DFT results

clean (10-10)-oriented GaN surface, Si atom (bonded to 4 F, and to N of the surface) of intact adsorbed SiF4, adsorbed at a surface density of 1.01 × 10¹⁴ per cm² / r²SCAN+rVV10 (remark: partly dissociated, with a bond stretched by over 18%) / Si-F bond length (min) 1.57 Å / maximum bond distance r_max(Si–F) 1.92 Å / r(Si_ads–N_surf) 1.73 Å / vertical distance above the highest heavy atom of the adsorbate-free surface 1.7 Å